{"compound": "monoclinic C16H12N2O5Pb", "space_group": "C2/c, no. 15", "system": "(0 1 0) slab, terminated by 2 O, with 2 H beneath", "method": "r2SCAN+rVV10", "specific surface energy [J m⁻²]": 0.21}
{"compound": "orthorhombic Sr2Rh5B4", "space_group": "Fmmm, no. 69", "system": "(0 1 0) slab, terminated by a half-occupied layer of Sr2Rh, with 2 B beneath", "method": "r2SCAN", "specific surface energy [J m⁻²]": 1.38}
{"compound": "rhombohedral Gd6IrO12", "space_group": "R-3, no. 148", "system": "(10-11) slab, O-terminated, with O and Gd beneath", "method": "r2SCAN", "specific surface energy [J m⁻²]": 1.43}
{"compound": "orthorhombic Ca5Sn2As6", "space_group": "Pbam, no. 55", "system": "(1 1 0) slab, Ca-terminated, with As, Ca and SnAs2 beneath", "method": "r2SCAN+rVV10", "specific surface energy [J m⁻²]": 0.84}